DFT results

With PBEsol, we obtain for anatase-phase TiO2 in which tin replaces 3 of the titanium atoms in 8 formula units (SG P2, 1 SQS cell, unstressed, ideal-anatase axes a ≤ b, 1 domain, 0 K, const. strain) (remark: the same calculation in r2SCAN+rVV10 missed its lab check) a smallest principal static dielectric constant εs,min of 18.0, a median eigenvalue of the static permittivity tensor εs of 43.9 and a static relative permittivity εr (maximum principal value) of 57.8. Calculations on the reaction Al(C2H5)3* → Al(C2H5)2* + C2H5* on Al/Ni-terminated NiAl(110) precovered with 5.3 C2H5 per nm² (surface cell area 0.94 nm²) with RPBE//rev-vdW-DF2 (remark: counts from the reactant's rearranged layer; the top may be too high, as its layer is in a higher form than the reactant's) yield a transition-state energy referenced to the vapor-phase reactant of 4.04 eV. With RPBE ΔSCF on r2SCAN+rVV10 geometries, we obtain for a Cl atom (in Cl3MoO; bonded to Mo, and to 2 Cu of the surface) of reacted MoOCl4 (split into Cl3MoO (on Cu) and Cl (on Cu)) on adsorbate-free Cu(111) (surface coverage 1.14 nm⁻²) (remark: its lab check passed, but had no case like this; other products may be lower) a Cl 2p3/2 BE (vs. EF, one-point calibration to experiment) of 198.48 eV. With rev-vdW-DF2, we obtain for a single Mo dopant replacing a host atom 2.2 Å under the Nb(110) surface a height of the molybdenum atom over the uppermost atoms of the pristine surface of -2.26 Å, a Mo off-centering distance of 0.02 Å, a distance between Mo and the closest Nb atom of 2.72 Å, a Bader effective charge of Mo of -0.51 e and a maximum host-atom displacement of 0.08 Å.